* monoclinic Zn2Cu9Zr (space group C2/m): PBEsol density of electronic states g(E) within roughly 0.4 eV on either side of the Fermi level 0.483 states/eV per atom
* hexagonal NaO (space group P63/mmc), (11-20) surface, 7.4 Å thick layer: PBEsol EA 1.1 eV